First-principles data

Compound & Space group & Case & Theory & Remark & Result \\
\hline
polar orthorhombic (Pca2_1) HfO$_{2}$, Si on 3.12% of cation sites, uncompensated O vacancies on 3.12% of O sites & - & fully relaxed, single Hf$_{31}$SiO$_{62}$ SQS & r²SCAN+rVV10 & - & crystal volume per cation-sublattice site 32.69 Å^3; mean polar off-site displacement of the anion sublattice from fluorite 0.284 Å \\
2H-MoSe$_{2}$ & P6$_{3}$/mmc & Ti replacing Mo (TiMo), Δμ$_{i}$ = 0 for all elements, relative to the elemental phases & rev-vdW-DF2 with HSE06 band edges & not checked against measurements & defect formation energy E^f for a mid-gap Fermi level -0.81 eV; equilibrium charge state for a mid-gap Fermi level -2 e \\
reactant complex of the gas-phase abstraction Al(N(CH3)2)3 + OH → Al(CH3NCH2)(N(CH3)2)2 + H2O & - & doublet state & r²SCAN-D4//ωB97X-D3(BJ) & not checked against measurements & enthalpy relative to the separated reactants at 298 K -320.9 kJ mol⁻¹ \\
amorphous multicomponent oxide with In, Ga and Zn cations in a mole ratio of 1:3:2 & - & Ga atom (bonded to 4 O; 3.20 Å from the defect) at an O vacancy holding one H (charge -1; as H on metal; the missing O was bonded to 1 Ga and 3 Zn; nearest metals Ga at 1.6 Å, Zn at 1.6 Å, Ga at 2.0 Å, Ga at 3.2 Å and Ga at 3.3 Å) & HSE06 on r²SCAN geometries & such values missed their lab check; a learned potential made the glass; it may ionize in a larger cell; metals trap two of the electrons, and in HSE06 such forms are almost never as stable as charge +1 & ⁷¹Ga QCC (C_Q) 13.4 MHz \\
gas-phase reaction Ti(OiPr)4 + H2S → Ti(OiPr)3(SH) + iPrOH & - & - & r²SCAN-D4//PBE0-D3(BJ) & not checked against measurements & ΔrH(298 K) 32.7 kJ mol⁻¹ \\
substrate-free Hf$_{0.5}$Zr$_{0.5}$O$_{2}$ film 6 cation layers thick, cut parallel to the (100) plane of the antipolar Pbca crystal & - & orientation referred to a 10.0 Å × 5.2 Å × 5.1 Å cell, cation planes alternately Hf and Zr, 1 surface O replaced 1:1 with NH per 27 Å² on each face & one-shot HSE06 on r²SCAN+rVV10 orbitals and geometries & not checked against measurements; sensitive to the arrangement of H; the k-mesh can miss a band edge & average ionization potential of the two surfaces 6.30 eV; depth of the conduction band minimum below the vacuum level, averaged over both faces 2.17 eV; calculated energy gap (counting any surface states) 4.14 eV \\
Si dangling bond (backed by two Si and one O) near the interface of SiO2 on Si(001) (model 3) & - & 0.7 Å into the Si from interface 2, total charge +1, reaction: Si-H → bare Si + H in a nearby bond & r2SCAN & one path at one site in one model; the same calculation in HSE06 missed its lab check & backward barrier 0.71 eV \\
*CH$_{3}$C(C)NCHC → *CH$_{2}$C(C)NCHC + *H over Ni(111) & - & - & harmonic transition-state theory on optB88-vdW//rev-vdW-DF2 & the same calculation in rev-vdW-DF2 missed its lab check on barriers & 200 °C forward rate constant, log10(k/s⁻¹) -1.0; 300 °C forward rate constant, log10(k/s⁻¹) 1.3; 400 °C forward rate constant, log10(k/s⁻¹) 2.9; log10 of the site-normalized backward rate constant in s⁻¹ at unit coverages, 300 °C 7.5 \\
the reactant complex of the gas-phase protolysis Ru(EtCp)(dmpd) + HCOOH → Ru(EtCp)(HCOO) + Hdmpd & - & singlet; Hdmpd: 2,4-dimethyl-1,3-pentadiene, dmpd: 2,4-dimethylpentadienyl & ωB97X-D3(BJ) & - & r_H–C (bond formed during the reaction) 2.35 Å; Mayer bond index of the H-C bond that the reaction creates 0.03 \\
a-InGaZnO$_{4}$ cooled at a rate of 270 × 10¹² K/s & - & 24 Zn atoms, non-defective cell, melt-quench realization 2 & r2SCAN & not checked against measurements; a learned potential made the glass & σ of the initial-state Zn 1s CLS over atoms 0.33 eV; minimum initial-state ΔBE(Zn 1s) referenced to the average BE -0.62 eV; maximum ΔE$_{B}$(Zn 1s) (initial-state, relative to the atoms' mean) 0.81 eV \\
HfCl$_{4}$ adsorbed at the bare (100) face of cubic TaN, distorted & - & molecular adsorption, coverage 0.65 nm⁻² & vdW-DF2 & the same calculation in r2SCAN+rVV10 missed its lab check; the clean slab has a lower form in this method; the thin slab distorts; the surface is metastable, as it has a lower form & adsorption energy (negative if bound) -2.77 eV \\
Al adatom on the (110) surface of fcc Al & - & larger periodic cell containing 160 sites, ideal bulk-truncated surface & r2SCAN & not checked against measurements; this ideal face wouldn't be stable in equilibrium & formation energy E$_{f}$, bulk reference 0.24 eV \\
R3m-phase InGaZnO$_{4}$ doped on the In site at Nb/(Nb + In) = 25 at.% (3.1×10²¹ Nb atoms/cm³) & - & crystal with Ga and Zn in separate layers, periodic array of neutral dopants, at the undoped r2SCAN lattice, site symmetry 3m, no spin-orbit coupling & TASK on r²SCAN geometries & not checked against measurements; another form is close in energy, and other methods may prefer it; dopant states pin the Fermi level, so the carrier count is an estimate & Fermi level position above the conduction band edge of the undoped host in the rigid-band approximation (RBA) at the same electron count 0.918 eV; g(E$_{F}$) of the undoped host in the rigid-band model at equal electron concentration 1.5e+21 per eV per cm³ \\
Al1 Ni1 & Pm$\bar{3}$m & compression ∥ [110], all other σ$_{ij}$ = 0 & r2SCAN & - & energy increase ΔE over the unstrained state at 12% compressive strain 99.4 meV/atom; energy increase ΔE over the unstrained state at 14% compressive strain 127.0 meV/atom \\
Si & - & C–Sn complex (CSi–SnSi), charge 0, C3v symmetry, atom: the defect's C, with 3 Si and 1 Sn as neighbours & r2SCAN & - & maximum eigenvalue of the atom's 3×3 on-site Hessian block (all other atoms frozen) 15.1 eV/Å²; intermediate principal value of the onsite force-constant tensor Φ$_{ii}$ (all other atoms clamped) 14.9 eV/Å²; smallest eigenvalue of the on-site force-constant matrix with all other atoms held fixed 12.0 eV/Å² \\
neutral Be atom interacting with a neutral Te atom in vacuum & - & lowest electronic state found, head-on collision, vs. center-of-mass energy & scalar-relativistic ωB97M-V & not checked against measurements & turning-point distance for a collision energy of 1 eV 1.624 Å; turning-point distance for a collision energy of 3 eV 1.534 Å; turning-point distance for a collision energy of 10 eV 1.351 Å; turning-point distance for a collision energy of 30 eV 1.102 Å; turning-point distance for a collision energy of 100 eV 0.811 Å; turning-point distance for a collision energy of 300 eV 0.589 Å \\